{"formula": "tetragonal Cu3Ba2O4Br2", "sg": "I4/mmm", "xc": "PBE", "magnetic moment [μB per atom]": 0.07}
{"formula": "hexagonal SrLiCl3", "sg": "P63/m", "xc": "r2SCAN+rVV10", "magnetic moment [μB per atom]": 0.00}
{"formula": "trigonal TlKF4", "sg": "P3121", "xc": "HSE06", "formation energy [eV per atom]": -2.23}
{"formula": "monoclinic RhLi5O4", "sg": "C2/m", "xc": "r2SCAN", "calculated band gap [eV]": 0.43}
{"formula": "rhombohedral TiNaSe2", "sg": "R-3m", "xc": "r2SCAN+rVV10", "volume [Å³ per atom]": 20.9}
{"formula": "La2Zr2O7", "sg": "Fd-3m", "xc": "r2SCAN", "magnetic moment [μB per atom]": 0.00}
{"formula": "orthorhombic NiK2F5", "sg": "Immm", "xc": "r2SCAN+U", "density [g/cm³]": 3.10, "energy above competing phases [meV/atom]": 32}
{"formula": "rhombohedral AcCsF4", "sg": "R-3m", "xc": "vdW-DF3-opt2", "volume [Å³ per atom]": 21.8}
{"formula": "cubic SnAu2Ce", "sg": "Fm-3m", "xc": "r2SCAN", "calculated band gap [eV]": 0.00}
{"formula": "tetragonal ScMnN2", "sg": "I41/amd", "xc": "r2SCAN", "density [g/cm³]": 5.12, "energy above competing phases [meV/atom]": 88, "cohesive energy [eV/atom]": 5.50, "states at Fermi level [per eV per atom]": 0.02}
{"formula": "trigonal Ga5AlB6O18", "sg": "P-3", "xc": "r2SCAN", "formation energy [eV per atom]": -2.44}
{"formula": "monoclinic Y2Hf2O7 (yttrium hafnate)", "sg": "Cc", "case": "species: Ti", "xc": "r2SCAN", "energy given off on taking up solid Ti [eV per Ti atom]": 0.18, "mass that the first step takes up as Ti [%]": 14.8}
{"formula": "trigonal ZrCr2O8", "sg": "P-3m1", "case": "no spin", "xc": "r2SCAN+rVV10", "volume [Å³ per atom]": 13.7}
{"formula": "monoclinic InY2NaTe4", "sg": "C2/m", "xc": "HSEsol", "volume [Å³ per atom]": 31.9}
{"formula": "monoclinic BaP3", "sg": "P21/c", "xc": "r2SCAN+rVV10", "volume [Å³ per atom]": 25.0}
{"formula": "cubic LuLiCs2F6", "sg": "Fm-3m", "xc": "r2SCAN", "volume [Å³ per atom]": 16.8}
{"formula": "orthorhombic ordered ZrI0.5Br1.5", "sg": "Pmn21", "xc": "r2SCAN+rVV10", "formation energy [eV per atom]": -1.37}
{"formula": "triclinic CuCs3O3", "sg": "P-1", "xc": "r2SCAN", "volume [Å³ per atom]": 22.8}
{"formula": "tetragonal EuSO4 (europium(II) sulfate)", "sg": "I-42m", "xc": "the free ion's multiplets", "free f ion's effective moment at 300 K [μB]": 7.9}
{"formula": "orthorhombic HfCs2O3", "sg": "Cmcm", "xc": "HSE06", "calculated least direct gap [eV]": 5.40, "density [g/cm³]": 6.27, "energy above competing phases [meV/atom]": -59}
{"formula": "V2Si", "sg": "I4/mcm", "xc": "PBE", "magnetic moment [μB per atom]": 0.00}
{"formula": "NaBaGdWO6", "sg": "F-43m", "xc": "r2SCAN", "magnetic moment [μB per atom]": 0.70}
{"formula": "monoclinic Co4Rb2O7", "sg": "C2", "xc": "r2SCAN+U", "largest atomic moment [μB]": 2.69, "magnetisation [T]": 0.00, "lead of parallel spins over the best other order [meV per magnetic atom]": -280}
{"formula": "monoclinic AlBeLi2NaS4", "sg": "Pc", "xc": "r2SCANh", "volume [Å³ per atom]": 18.0}